Computed values

HISS predicts that chalcopyrite ZnSiAs2 [I-42d] has a computed E_g (HISS) of 2.03 eV and a computed HISS minimum direct gap minus fundamental gap of 0.00 eV. Experiment gives ZnSiAs2 (I-42d) a band gap of 1.7 eV (chalcopyrite, 298 K).
HSE06 gives SnScNaO4 [Pmc21] a computed bandgap of 4.6 eV.
r2SCAN gives a (107) slab of Cu3Zr4 [I4/mmm] a WF of 3.8 eV.
r2SCAN predicts that Fe11Mo6C5 [C2/m] has a formation energy from the elements of 0.1 eV/atom.
r2SCAN+rVV10 predicts that a (100) slab of Na2SiOS2 [Cmc21] has a surface energy σ of 0.3 J m⁻².
r2SCAN with the coupling to phonons gives MgTi3N4 [Cmmm] an electronic heat capacity coefficient calculated with r2SCAN, after any correction for spin-orbit interaction of 9.20 mJ/(mol K²).
r2SCAN+rVV10 predicts that Cu4NaAs2 [R-3m] has a mass density of 6.38 g/cc, an energy relative to competing phases of 7 meV atom⁻¹, a cohesive energy (E_coh) of 3.58 eV/atom and a density of states at the Fermi energy of 0.28 per eV per atom.
r2SCAN+rVV10 predicts that Tl2Li2GeTe4 [Fmm2] has a computed bandgap of 0.8 eV.
Boltzmann equation in PET-OMat, on a structure that the potential relaxed and DFT didn't gives Cr2ZnO4 [Fd-3m] (temperature: 300) a proportion of lattice thermal conductivity due to interband phonon tunnelling at room temperature (Boltzmann transport, machine-learned interatomic potential) of 1.68 %, a Γ_4ph/Γ_total of heat-carrying modes (300 K, BTE, ML potential) of 4.7 %, a κ-weighted median phonon MFP (MLIP, BTE, 300 K) of 168.0 nm, a lattice contribution to the a-axis thermal conductivity at room temperature (MLFF + BTE) of 36.78 W/mK, a lattice contribution to the thermal conductivity along b at room temperature (Boltzmann transport, ML interatomic potential) of 36.78 W/mK and a lattice thermal conductivity κ_L in the c direction at room temperature from the phonon BTE with a machine learning interatomic potential of 36.78 W/mK.
r2SCAN gives PtMo [P4/mmm] a majority-minus-minority spin polarisation of the current of 0.00 %, a minimum plasma energy ħω_p over all directions of 3.69 eV, a highest Drude plasma frequency along any direction of 5.47 eV, a resistivity–MFP product of 14.5 10⁻¹⁶ Ω m², a resistivity–mean free path product along the most favorable axis of 11.0 10⁻¹⁶ Ω m² and a ρλ along the worst axis of 17.2 10⁻¹⁶ Ω m².
TASK gives AlYS3 [Ama2] a computed bandgap of 3.8 eV.
optB86b-vdW predicts that AgSe [C2/m] has a formation energy from the elements of 0.0 eV/atom.
r2SCAN+rVV10 gives olivine-type Mg2SiS4 [Pnma] a mass density of 2.46 g/cc, an energy relative to competing phases of -46 meV atom⁻¹ and a cohesive energy (E_coh) of 4.30 eV/atom.
Boltzmann equation in r2SCAN, with Sc's mass set to 138.9 gives AlSc3O6 [Cmc21] (temperature: 300, mass of: Sc, mass: 138.9) a relative coherence contribution to the lattice thermal conductivity at room temperature (BTE, r2SCAN, one element's mass changed) of 13.48 %, a Γ_4ph/Γ_total of heat-carrying phonons at room temperature (r2SCAN, BTE, mass of one element changed) of 7.3 %, a Λ_50 at room temperature (phonon BTE, r2SCAN, mass of one element changed) of 25.6 nm, a κ_L along a at room temperature (BTE, r2SCAN, one element's mass modified) of 3.94 W/mK, a r2SCAN lattice thermal conductivity κ_lat in the b direction at room temperature from the Boltzmann transport equation with one element's mass altered of 2.81 W/mK and a κ_L along c at room temperature (r2SCAN BTE, mass of one atomic species changed) of 5.13 W/mK.
PBEsol gives AlZnNa [Pnma] a computed bandgap of 0.0 eV.
r2SCAN predicts that Mn3P [I-4] has a bulk modulus of 76 GPa.
r2SCAN predicts that V3GeN [Cmcm] has a net spin moment of 0.0 μ_B/atom.
r2SCAN+rVV10 with independent particles and r2SCAN+rVV10's gap predicts that NaGeN [P63mc] (gap: own, wavelength: 589, thickness: 500) has a variation of the optical absorption onset with polarisation of 0.41 eV, an α at λ = 589 nm of 0.00 per μm, a theoretical maximum solar cell efficiency for a film 500 nm thick of 9.0 % and an electronic contribution to the relative permittivity at the independent-particle level of 6.59.
r2SCAN predicts that a (102) slab of BiAl2P [I-42d] has a surface energy σ of 0.7 J m⁻².
strained cells' levels (r2SCAN, without spin-orbit coupling) predicts that chalcopyrite ZnSiP2 [I-42d] has a hole deformation potential of 1.6 eV.
r2SCAN predicts that CaZn2As2 [P-3m1] (temperature: 300) has a maximum directional lattice thermal conductivity at room temperature from the Boltzmann transport equation with r2SCAN of 5.43 W/mK, a direction-averaged phonon thermal conductivity of the isotopically pure crystal at room temperature from the Boltzmann transport equation with r2SCAN of 4.78 W/mK, a four-phonon contribution to the total scattering rate of heat-carrying phonons at room temperature (BTE, r2SCAN) of 7.2 %, a MFP below which phonons contribute 50% of κ_lat at room temperature (r²SCAN, BTE) of 41.5 nm, a lattice thermal conductivity along the a axis at room temperature from the Boltzmann transport equation with r2SCAN of 5.43 W/mK and a lattice contribution to the thermal conductivity along b at room temperature (Boltzmann transport, r2SCAN meta-GGA) of 5.43 W/mK.
r2SCAN predicts that a (111) slab of MnU [Fd-3m] has a WF of 4.2 eV.
a model fitted to full electron-phonon transport (PBEsol, on bands fitted to HSE06's) gives BaCs2Br4 [I-42d] an n-type PF_max (averaged over directions, model fitted to full electron-phonon matrix elements) of 1.5 μW/(cm K²).
HSE06, with r2SCAN's spin-orbit correction gives SbSe2 [C2/m] a computed absorber energy bandgap (E_g) in the photodiode of 1.11 eV.
r2SCAN gives MgCu2-type Zn2Zr a highest magnetic moment on any atom of 0.70 μ_B, a saturation magnetization of 0.26 T, an unsigned degree of spin polarisation at E_F of 12 % and an energy gain of the FM state over the most stable alternative spin configuration of 51 meV per magnetic atom. Experimentally, it has a saturation magnetisation of 0.04 T.
r2SCAN predicts that InBa2O3F [P4/nmm] has a mass density of 6.24 g/cc, an energy relative to competing phases of -20 meV atom⁻¹ and a cohesive energy (E_coh) of 5.08 eV/atom.
r2SCAN+rVV10 gives Sn2Sr5As6 [Pbam] a computed bandgap of 0.4 eV.
r2SCAN predicts that a (001) slab of RhLaCa2 [Cmcm] has a surface energy σ of 0.6 J m⁻².
r2SCAN gives Sc2GeTe4 [C2/m] an increase in Raman shift of the highest-energy Raman-allowed mode under a linear compression of 1% of 6.42 cm-1.
r2SCAN predicts that MgSr3Si2O8 [C2/c] has a mass density of 4.37 g/cc, an energy relative to competing phases of -7 meV atom⁻¹ and a cohesive energy (E_coh) of 6.06 eV/atom.
r2SCAN gives CaRuSi [P4/nmm] a net spin moment of 0.0 μ_B/atom.
strained cells' levels (r2SCAN, without spin-orbit coupling) predicts that GaInAg2Se4 [I-4] has a hole deformation potential of 2.7 eV.